Calculated properties

1. In6NPAs4 [Pm], substitutional Te on the As site (TeAs) (site 2 of 4), 1 in 8: PET-OMAD-S+D3(BJ) (machine-learned potential) substitutional energy -0.14 eV
2. TaSn3S7Se [P3m1], substitutional Nb on the Ta site (NbTa), 1 in 4: rev-vdW-DF2 (remark: doubtful: it includes the strain energy of another functional's geometry) substitutional energy -0.09 eV
3. Si4C [I4_1/amd], substitutional Ge on the Si site (GeSi) (next to 2 C), 1 in 40: r2SCAN substitutional energy 0.42 eV
4. CaZnIn [P31m], substitutional Ni on the Zn site (NiZn), 1 in 9: r2SCAN+rVV10 substitutional energy 0.54 eV
5. CZTS [I-42m], substitutional O on the S site (OS), 1 in 16: HSE06 (remark: doubtful: it includes the strain energy of another functional's geometry) substitutional energy -0.40 eV
6. PdAu2Cu4Sn5 [P3m1], Ni substituting for Cu (site 1 of 4), 1 in 12: HSE06 (remark: doubtful) substitutional energy -0.59 eV
7. Co4Ga3Ge [P4/mmm], substitutional Ni on the Co site (NiCo) (8-fold site), 1 in 16: r2SCAN (remark: doubtful) substitutional energy -0.45 eV
8. TiMoTe4 [P-3m1], substitutional Bi on the Te site (BiTe) (site 1 of 4), 1 in 24: rev-vdW-DF2 substitutional energy 1.15 eV
9. Li4OsH6 [R-3c], substitutional Ir on the Os site (IrOs), 1 in 4: PET-OMat-S (machine-learned potential) substitutional energy -0.28 eV
10. copper zinc silicon sulfide [Pmn2_1], substitutional Fe on the Cu site (FeCu), 1 in 8: HSE06 (remark: doubtful: it includes the strain energy of another functional's geometry) substitutional energy 0.47 eV
11. Cu2ZnAl2 [P2/c], Ga substituting for Zn, 1 in 6: HSE06 (remark: doubtful: it includes the strain energy of another functional's geometry) substitutional energy -0.13 eV
12. moncheite (platinum ditelluride), substitutional Bi on the Pt site (BiPt), 1 in 9: HSE06 (remark: doubtful: it includes the strain energy of another functional's geometry) substitutional energy 2.26 eV
13. Ir5Al [Cmmm], substitutional Fe on the Ir site (FeIr) (site 1 of 3), 1 in 30: r2SCAN substitutional energy 0.11 eV
14. Na2NbF6 [P4_2/mnm], substitutional vanadium on the Nb site, 1 in 4: PBEsol (remark: doubtful) substitutional energy -1.08 eV
15. delta-AuSn [P6_3/mmc], substitutional As on the Au site (AsAu), 1 in 16: PET-OMat-S (machine-learned potential) substitutional energy 0.88 eV
16. CuAuF5 [C2/c], substitutional Cl on the F site (ClF) (next to 1 Au), 1 in 20: rVV10 substitutional energy 1.07 eV
17. LaScNiS3 [P2_1/m], substitutional Cl on the S site (ClS) (4-fold site), 1 in 12: LDA (remark: doubtful: it includes the strain energy of another functional's geometry) substitutional energy 0.70 eV
18. lead hafnate [P-1], substitutional N on the O site (NO) (next to 3 Hf), 1 in 18: WC (remark: doubtful: it includes the strain energy of another functional's geometry) substitutional energy 4.73 eV
19. IrB3 [P63/mmc], Al substituting for B (6-fold site), 1 in 54: HSE06 substitutional energy 2.25 eV
20. Cu2CdSnS2Se2 [Fmm2], substitutional Cl on the Se site (ClSe), 1 in 8: HSE06 (remark: doubtful: it includes the strain energy of another functional's geometry) substitutional energy 0.98 eV
21. NbPt6In [P4/mmm], substitutional Ta on the Nb site (TaNb), 1 in 4: rev-vdW-DF2 (remark: doubtful: it includes the strain energy of another functional's geometry) substitutional energy -0.35 eV
22. AuCu4Sn3 [Pmm2], substitutional Pt on the Au site (PtAu), 1 in 4: r2SCAN substitutional energy 0.12 eV
23. Fe3Co5 [R-3m], substitutional Ru on the Co site (RuCo) (next to 8 Co), 1 in 20: PET-OMat-S (machine-learned potential) substitutional energy 0.74 eV
24. In2AlN2P [Pm], substitutional Si on the P site (SiP) (next to 4 In), 1 in 4: PBEsol substitutional energy 1.44 eV